DFT results

We ran r2SCAN+D4 on Cu substituting for Hg in Cd3HgS3Se (space group Cm) (1 in 4) (remark: doubtful: the moment doesn't fit the electron count, so bands are partly filled on this k-mesh) and found that its total spin magnetic moment of the cell is 0.850 μ_B and its largest atomic spin magnetic moment is 0.317 μ_B.